Calculated properties

1. Co5Si (No. 123), (110) facet, 9.1 Å thick: DFT (r2SCAN) density of states N(E) averaged over approximately EF ± 0.2 eV 0.639 states/eV per atom, degree of spin polarisation around EF -53.16 %, max. atomic spin moment ms 2.063 Bohr magnetons
2. La8SnBi4Te3 (No. 166), Mo atom occupying a Bi lattice site (site 1 of 2), 1/8 substitution: r²SCAN+SOC (remark: doubtful: it includes the strain energy of another functional's geometry) substitutional energy 5.64 eV
3. Au8Al (No. 139), (101) facet, 3.6 Å thick: hybrid DFT (HSE06) calculated electronic band gap 0.00 eV
4. TiCu2Al (No. 10), neutral Al-on-Ti antisite defect, 36-site supercell, all Δμ = 0 relative to the elemental phases: DFT (PBEsol) defect formation enthalpy ΔHf -0.58 eV
5. AgCoCl3, neutral Cl vacancy defect (site 1 of 3) in a sheet, supercell of 20 atoms: DFT (r2SCAN) (remark: not the ground state) thickness between the outermost atoms 7.763 Å, average outward relaxation of the first-neighbor shell around the defect 1.055 Å, maximum atomic displacement in the host lattice 1.058 Å
6. Pt3CuAl2 (No. 123), neutral Cu-on-Al antisite defect, supercell of 24 atoms: DFT (PBEsol) density of states N(E) averaged over approximately EF ± 0.4 eV 0.276 states/eV per atom
7. InSnO2 (C2/m): MACE-MPA-0 (machine-learned potential) Hill shear modulus 43.24 GPa, aggregate Young's modulus Y (VRH) 113.9 GPa, second-order elastic constant C11 151.8 GPa, second-order elastic constant C12 65.51 GPa, second-order elastic constant C13 67.30 GPa, second-order elastic constant C33 252.3 GPa
8. CuAl2-type FeGe2, (100) facet, 8.7 Å thick: PBEsol+DMFT maximum dynamically screened moment of a d shell in the paramagnetic state 1.069 Bohr magnetons, maximum instantaneous local moment of a d shell 1.977 Bohr magnetons, quasiparticle mass enhancement 2.454
9. LiRuBi2O6 (No. 146), neutral Bi vacancy defect (site 1 of 2), 30-site supercell, all Δμ = 0 relative to the elemental phases: hybrid DFT (HSE06) (remark: not the ground state; doubtful: it includes the strain energy of another functional's geometry) defect formation enthalpy ΔHf 5.77 eV
10. Si5C (No. 164): r²SCAN-L density of states N(E) averaged over approximately EF ± 0.4 eV 0.078 states/eV per atom
11. LaGa3 (No. 194), neutral La vacancy defect, supercell of 24 atoms: DFT (PBEsol) density of states N(E) averaged over approximately EF ± 0.4 eV 0.435 states/eV per atom
12. Fe3CoNi6 (No. 11): PET-OMat-S (machine-learned potential) formation energy from the elements -0.05 eV per atom
13. CsKO (No. 12), neutral K-on-Cs antisite defect, supercell of 36 atoms: PBE0 calculated maximum gap around the Fermi energy 2.328 eV, calculated energy gap between occupied and unoccupied states 2.328 eV
14. La2H5 (I41/amd), (110) surface, 5.8 Å film: DFT (LDA) (remark: doubtful: it includes the strain energy of another functional's geometry) surface energy σ 1.02 J m⁻²
15. Cs2KI3 (No. 164), (11-20) facet, 5.2 Å thick: EV93 EA 1.70 eV
16. MoSTe (Pnma), P substituting for Te, 1 in 8: r²SCAN+D3(BJ) unit-cell edge length a 13.61 Å, unit-cell parameter b 3.319 Å, unit-cell parameter c 5.735 Å, average distance from the impurity site to the 3 nearest atoms 2.418 Å, ΔV/V (per-atom volumes) -2.713 %
17. As8Te3 (No. 12): DFT (LDA) (remark: doubtful: the average over energy may be far from the value at the Fermi level itself, and can even change the other way) density of states N(E) averaged over approximately EF ± 0.4 eV 0.210 states/eV per atom
18. Ta2W9Mo (I4/mmm), neutral Ta vacancy, 24-atom cell: DFT (r2SCAN) density of states N(E) averaged over approximately EF ± 0.4 eV 0.518 states/eV per atom
19. FeTa2S6 (No. 12): DFT (r2SCAN) magnetic moment per atom 0.27 μB/atom
20. Cs2NaVCl6 (No. 225), Te atom occupying a Cl lattice site, Te doping level: 16.7%: DFT (r2SCAN) density of states N(E) averaged over approximately EF ± 0.4 eV 0.111 states/eV per atom, degree of spin polarisation around EF 97.70 %, total spin magnetic moment of the cell 1 Bohr magnetons, max. atomic spin moment ms 1.747 Bohr magnetons
21. NaO (No. 194), (11-20) facet, 5.5 Å thick: r²SCAN+D4 EA 1.17 eV
22. Ca3Mg2Ag (No. 12), neutral Ag-on-Mg antisite defect (next to 4 Ag, 8 Ca and 2 Mg), supercell of 36 atoms: hybrid DFT (HSE06) density of states N(E) averaged over approximately EF ± 0.4 eV 0.648 states/eV per atom
23. Ba6GaSb2 (No. 157): DFT (r2SCAN) unit-cell edge length a 9.132 Å, unit-cell parameter c 5.270 Å
24. Bi2STeI2 (No. 6), 2D sheet, 1 layer thick: r²SCAN+D3(BJ) electron band mass 0.27 m_0